Calculated properties

| formula | space group | system | theory | remark | enthalpy of formation [eV per atom] | measured |
|---|---|---|---|---|---|---|
| CsRbSnI<sub>6</sub> | F-43m, cubic | - | PET-OMat-S (machine-learned potential) | - | -1.03 | - |
| Sb2Ni2Al2O9 | Pbam | - | PBE+U | - | -2.05 | - |
| ScLuO3 | P3m1 | - | GGA-PBE | - | -3.40 | - |
| Pb<sub>2</sub>GeSiO<sub>8</sub> | Pmmm, orthorhombic | - | GGA-PBE | - | -1.31 | - |
| IrCo<sub>2</sub>PdSi<sub>8</sub> | P4/mmm, tetragonal | - | GGA-PBE | - | -0.42 | - |
| YSc2In2N5 | Amm2 | - | GGA-PBEsol | - | -1.09 | - |
| AlGa<sub>3</sub>As<sub>2</sub>Sb<sub>2</sub> | P1, triclinic | P1 order with 42% unlike pairs | PET-OMat-S (machine-learned potential) | - | -0.23 | - |
| SmFe4Co5Ge4 | I4/mcm | - | GGA-PBE | - | -0.26 | - |
| C15 CaAl<sub>2</sub> | Fd-3m, cubic | - | rSCAN | doubtful: it includes the strain energy of another functional's geometry | -0.38 | formation enthalpy = -100 kJ/mol |
| CuInBi | I4mm | - | GGA-PBE | doubtful: it includes the strain energy of another functional's geometry | 0.16 | - |
| Mg<sub>5</sub>S<sub>3</sub>Se<sub>2</sub> | R3m, rhombohedral | - | DFT-LDA | - | -1.32 | - |
| NaCrMn<sub>3</sub>O<sub>8</sub> | P-1, triclinic | - | GGA-PBEsol | - | -1.85 | - |